Simulation summary

## Ca2NiAu (space group Amm2)
DFT (r2SCAN) results
N(EF) including spin-orbit coupling: 0.40 per eV per atom

## In4La2Pt3 (space group Pnma)
DFT (r2SCAN) results
N(EF) including spin-orbit coupling: 0.44 per eV per atom

## Al11AuMg17 (space group Cm)
DFT (r2SCAN) results
N(EF) including spin-orbit coupling: 0.32 per eV per atom

## AuHf5Ru4 (space group P4/mmm)
DFT (r2SCAN) results
N(EF) including spin-orbit coupling: 0.32 per eV per atom